| Formula | Symmetry | Case | Method | Result |
|---|---|---|---|---|
| CaMnO$_5$As | C2/c, #15 | - | r²SCAN | largest local moment 3.12 μB; magnetic polarization J 0.00 T; energetic preference for ferromagnetism over the lowest-lying alternative ordering -17 meV per magnetic atom |
| NiB$_2$O$_4$ | C2/c, #15 | transition: Néel | HSE06 fit to orders | T_N^MF (HSE06, energy mapping) 20 K; Curie–Weiss temperature Θ$_{CW}$ from a spin-model fit to HSE06 energies of magnetic orders -23 K; magnon bandwidth W from a fit to HSE06 energies of magnetic configurations 6 meV; spin-wave velocity (HSE06, total-energy mapping) 4.0 km s⁻¹ |
| Cu5O4F | P21 | - | r²SCAN | magnetization M 0.0 μ_B/atom |
| WHfO$_5$ | P2$_1$/c, #14 | NM calculation | r2SCAN+rVV10 | formation energy per atom -3.0 eV atom⁻¹ |